Calculated properties

Calculations on rutile GeO2 (P42/mnm) with Mo on 4.17% of the Ge sites (1.5×10²¹ cm⁻³) (periodic array of neutral dopants, at the undoped r2SCAN lattice, no spin-orbit coupling) with LAK on r2SCAN geometries (remark: not checked against measurements) yield a theoretical mean energy of the third-lowest majority-spin Mo d level in the gap (above the valence band edge) of 2.83 eV, a theoretical bottom of the third-lowest majority-spin Mo d level in the gap (above the valence band edge) of 2.81 eV, a theoretical top of the third-lowest majority-spin Mo d level in the gap (above the valence band edge) of 2.85 eV, a filling of the third-lowest majority-spin Mo d level in the gap of 0.0 % and a share on Mo of the third-lowest majority-spin Mo d level in the gap of 77 %.